{"compound": "isolated TiO₂(001) slab of 6 cation layers cleaved from bulk anatase (I41/amd)", "system": "2×2 surface supercell (57 Å²), each surface carrying 3 substitutional NH on O sites", "method": "r2SCAN+rVV10", "remark": "not checked against measurements", "surface stress f along the 7.55 Å cell axis (f > 0 for tension) [N/m]": -1.69, "in-plane surface stress normal to the 7.55 Å lattice vector (positive = tensile) [N/m]": 5.96, "absolute value of the shear surface stress τxy with x parallel to the 7.55 Å lattice vector [N/m]": 0.06}